compound, symmetry, functional, bulk modulus B0 [GPa]
ordered Si₀.₅Ge₀.₅, "I2₁2₁2₁, #24", PET-OMAD-S (machine-learned potential), 76